Calculated properties

[r2SCAN+U+rVV10] BaAgMnCl6 [P-31c]: calculated band gap = 0.00 eV
[r2SCAN+rVV10] NbSe2 [P63mc]: calculated band gap = 0.00 eV [observed: NbSe2 (P63/mmc): band gap = 0 eV (a metal, no gap)]
[HSE06] MnZr(BO3)2 [R-3]: calculated band gap = 4.77 eV
[r2SCAN] CuPd2Te2 [Ibam]: calculated band gap = 0.00 eV
[r2SCAN] La6RuIr2Pt [R3]: calculated band gap = 0.00 eV
[HSE06] Ba6Sc2Al4O15 [P2/c]: calculated band gap = 5.37 eV
[HSE06] Na2CoTiF8 [Cmmm]: calculated band gap = 3.33 eV
[HSE06] LiAc2HS3 [Immm]: calculated band gap = 1.98 eV
[HSE06] CsRbGeCl4 [I4mm]: calculated band gap = 2.15 eV
[HSE06] Tl3PbZn2F9 [P-3m1]: calculated band gap = 4.93 eV
[HSE06] C20H16Br2 [P-1]: calculated band gap = 3.89 eV
[r2SCAN] Zr3Pd2Al4 [C2/m]: calculated band gap = 0.00 eV